Computed values

* polar orthorhombic (Pca21) Hf0.5Zr0.5O2 with Ga on 12.5% of the cation sites and compensating vacancies on 3.12% of the O sites, clamped to the polar phase's (111) plane at 0% biaxial strain, in its own lowest orientation, one quasi-random Hf14Zr14Ga4O62 cell: r2SCAN+rVV10 CN_eff(Ga) 5.1, mean bond length at Ga sites 1.961 Å, CN_eff(Hf) 6.4, mean bond length at Hf sites 2.117 Å, CN_eff(Zr) 6.4, mean bond length at Zr sites 2.131 Å
* cubic zinc-blende GaN with 8.33% of the cations substituted by Mg and 8.33% by Sn, relaxed lattice parameters and positions (zero stress), one Ga<sub>40</sub>Mg<sub>4</sub>Sn<sub>4</sub>N<sub>48</sub> SQS, no configurational averaging: r2SCAN+rVV10 CN_eff(Ga) 4.0, mean bond length at Ga sites 1.949 Å, CN_eff(Sn) 4.0, mean bond length at Sn sites 2.052 Å, CN_eff(Mg) 4.0, mean bond length at Mg sites 2.043 Å